| formula | symmetry | system | method | remark | result |
|---|---|---|---|---|---|
| Ba2Mg6SiGe2 | Amm2 | - | r²SCAN | - | D(E) averaged from about 0.4 eV below to about 0.4 eV above E<sub>F</sub> 0.352 states/eV per atom; Ba<sub>2</sub>Mg<sub>6</sub>Ge<sub>3</sub>–Ba<sub>2</sub>Mg<sub>6</sub>Si<sub>3</sub> mixing energy (P-62m endmembers as reference) -0.058 meV/atom |
| Y<sub>5</sub>Pd<sub>2</sub>Ag | Fmmm, no. 69 | neutral Pd vacancy defect, 32-atom cell | r²SCAN+SOC | - | D(E) averaged from about 0.4 eV below to about 0.4 eV above E<sub>F</sub> 1.059 states/eV per atom |
| In3AlP3As | Cm | neutral As vacancy (site 2 of 2), 32-atom cell | DFT-LDA | doubtful | total spin moment per cell 0.239 μB; maximum atom-resolved spin moment 0.084 μB |
| (100)-oriented In<sub>2</sub>GaAs<sub>3</sub> surface | Cmc2<sub>1</sub>, no. 36 | 4.1 Å film | r²SCAN | - | surface energy per unit area 0.46 J m⁻² |
| RuCu<sub>4</sub>Al<sub>10</sub> | I4/mmm, no. 139 | Ge on the Al site (site 1 of 3), 1 in 20 | HSE | - | energy of substitution 0.35 eV |
| Rh3Ni | Pm-3m | - | GGA-PBEsol | - | E<sub>form</sub> 0.06 eV/atom |
| (110)-oriented RuCoNi surface | I4mm, no. 107 | 10.8 Å film | PBEsol+DMFT | - | maximum dynamically screened moment of a d shell in the paramagnetic state 1.270 μB; largest instantaneous d-shell magnetic moment 1.785 μB; ratio of the quasiparticle effective mass to the band mass 2.184 |
| Ba<sub>3</sub>Zn<sub>4</sub>Si<sub>4</sub> | Immm, no. 71 | neutral Zn self-interstitial, 33-atom cell | r²SCAN | - | maximum displacement of a host atom from its unrelaxed position 0.530 angstrom |
| Rh2Ni2AsP | P4mm | Co substituting for As, 1 in 4 | r²SCAN | - | D(E) averaged from about 0.4 eV below to about 0.4 eV above E<sub>F</sub> 0.475 states/eV per atom; spin polarisation of the electronic states near the Fermi level -29.41 %; total spin moment per cell 4.359 μB; maximum atom-resolved spin moment 2.402 μB |
| SrBe2P2 | I4/mmm | - | r²SCAN | - | lattice parameter along the a axis 3.675 angstrom; length of lattice vector c 12.47 angstrom |
| KInP | C2/m, no. 12 | neutral Li interstitial, 36-atom cell, from the pure elements | HSE | doubtful: it includes the strain energy of another functional's geometry | formation enthalpy 1.04 eV |
| Mg<sub>2</sub>Cd<sub>4</sub>S<sub>4</sub>TeSe | Cm, no. 8 | - | HSE | - | direction-averaged hole mass m<sub>h</sub> (harmonic mean) 0.461 m₀; MgCd<sub>2</sub>S<sub>2</sub>Te–MgCd<sub>2</sub>S<sub>2</sub>Se mixing energy (Imm2 endmembers as reference) 2.714 meV/atom |
| Au<sub>2</sub>Al | - | thin (001)-oriented layer, about 11 Å thick | optPBE-vdW | - | D(E) averaged from about 0.2 eV below to about 0.2 eV above E<sub>F</sub> 0.353 states/eV per atom |
| Eu<sub>2</sub>O<sub>2</sub>S | P-3m1, no. 164 | - | HSE | - | maximum atom-resolved spin moment 5.963 μB |
| Y9ZrIn6 | P1 | middle pair | GGA-PBEsol | - | D(E) averaged from about 0.4 eV below to about 0.4 eV above E<sub>F</sub> 1.016 states/eV per atom; defect pairing energy (negative when pairing is favourable) 0.629 eV |
| ZrMo<sub>2</sub>SiC<sub>4</sub> | P3m1, no. 156 | - | PET-OMat-S (machine-learned potential) | - | volume per atom 13.0 Å³/atom |
| HfZr<sub>2</sub>CoNi<sub>2</sub>Al<sub>3</sub> | Amm2, no. 38 | - | GGA-PBEsol | - | D(E) averaged from about 0.4 eV below to about 0.4 eV above E<sub>F</sub> 0.689 states/eV per atom; maximum phonon frequency at Γ (simulation cell) 339.1 cm-1; Zr<sub>3</sub>CoNi<sub>2</sub>Al<sub>3</sub>–Hf<sub>3</sub>CoNi<sub>2</sub>Al<sub>3</sub> mixing energy (P-62m endmembers as reference) 0.090 meV/atom |
| Ba<sub>2</sub>Au<sub>4</sub>In<sub>3</sub>Sb | C222, no. 21 | Cd on the In site (5-fold site), 1 in 9 | HSE | - | D(E) averaged from about 0.4 eV below to about 0.4 eV above E<sub>F</sub> 0.424 states/eV per atom |
| ZrTa3Al2C2 | P3m1 | (11-20) surface, 7.8 Å film | r²SCAN+SOC | doubtful: it includes the strain energy of another functional's geometry | surface energy per unit area 2.68 J m⁻² |
| (110)-oriented PdNi<sub>3</sub> surface | P4/mmm, no. 123 | 7.3 Å film | GGA-PBEsol | - | work function 5.04 eV |
| V<sub>3</sub>Cr<sub>6</sub>Mo<sub>3</sub>Ge<sub>4</sub> | P1, no. 1 | - | MS0 | doubtful: it includes the strain energy of another functional's geometry | E<sub>form</sub> -0.12 eV/atom |
| VSnS<sub>2</sub>Se<sub>2</sub> | P2/m, no. 10 | - | OFR2 | doubtful: it includes the strain energy of another functional's geometry | E<sub>form</sub> -0.58 eV/atom |
| Ti<sub>10</sub>Mn<sub>8</sub>FeRu | I4/mmm, no. 139 | - | r²SCAN | doubtful | theoretical density 6.498 g/cc; average nearest-neighbour interatomic distance 2.606 angstrom; lattice parameter along the a axis 4.263 angstrom; length of lattice vector c 30.23 angstrom; mean nearest-neighbour (NN) distance of iron for a coordination number of 8 2.612 angstrom; mean nearest-neighbour (NN) distance of ruthenium for a coordination number of 8 2.612 angstrom |
| Mg3S2Se | Immm | (010) surface, 7.9 Å film | TASK | - | conduction band minimum below the vacuum level 0.81 eV |
| InSb-IV | Cmcm, no. 63 | Li on the In site (site 1 of 2), 1 in 12 | GGA-PBEsol | - | lattice parameter along the a axis 6.002 angstrom; cell parameter along the b axis 6.151 angstrom; length of lattice vector c 17.38 angstrom; doped-site bond distance d<sub>avg</sub>, averaged over the 8 nearest neighbours 3.118 angstrom; volumetric strain based on volume per atom -1.870 % |
| Sr<sub>2</sub>FeO<sub>3</sub>F | I4mm, no. 107 | neutral Sr vacancy defect (next to 4 F and 5 O), 28-atom cell | HSE | - | computed max. energy gap near E<sub>F</sub> 1.774 eV; computed energy gap between occupied and unoccupied states 1.774 eV; total spin moment per cell 2 μB; maximum atom-resolved spin moment 3.950 μB |
| Ni<sub>2</sub>ZnAl<sub>2</sub> | P-3m1, no. 164 | - | GGA-PBEsol | - | incompressibility 140 GPa |
| (10-10)-oriented PtAs surface | P6<sub>3</sub>/mmc, no. 194 | 13.4 Å film | HISS | - | D(E) averaged from about 0.2 eV below to about 0.2 eV above E<sub>F</sub> 0.383 states/eV per atom |
| Zr<sub>2</sub>NbSi<sub>2</sub> | P4/mbm, no. 127 | - | SevenNet-l3i5 (machine-learned potential) | - | incompressibility 149 GPa |
| Ti<sub>2</sub>GaC | R3m, no. 160 | - | r²SCAN+SOC | - | D(E) averaged from about 0.4 eV below to about 0.4 eV above E<sub>F</sub> 0.373 states/eV per atom |
| MgVO<sub>3</sub> | Cmcm, no. 63 | - | DD-PBE0 | - | computed energy gap between occupied and unoccupied states 5.076 eV; maximum atom-resolved spin moment 0.794 μB |
| Ga<sub>2</sub>S<sub>2</sub>Te | I4<sub>1</sub>md, no. 109 | As on the Te site, 1 in 6 | SevenNet-l3i5 (machine-learned potential) | - | energy of substitution 1.11 eV |